Calculated properties

We ran r2SCAN on HSE06 geometries on the (Y(Zr)–Mg(Zr)) defect complex in m-ZrO2 (charge 0, spin 1/2, about C1 symmetry, nucleus: Zr with 7 O at 2.11 to 2.28 Å, 3.12 Å from the atom with the most spin) (remark: the isotropic part is numerically unsure by about 3 MHz; the isotropic part lacks core polarization; in a test radical the isotropic part was over 25% off the all-electron value) and found that its ⁹¹Zr Fermi contact term A_iso is 3.85 MHz.